formula	system	functional	average Bader charge per Y atom [e]	average Bader charge per Hf atom [e]	average Bader charge per Zr atom [e]	average Bader charge per O atom [e]
antipolar orthorhombic (Pbca) Hf0.5Zr0.5O2 with Y on 6.25% of the cation sites and compensating vacancies on 1.56% of the O sites	clamped to the polar phase's (111) plane at -2% biaxial strain, in its own lowest orientation, one quasi-random Hf15Zr15Y2O63 cell	r2SCAN+rVV10	2.23	2.72	2.68	-1.36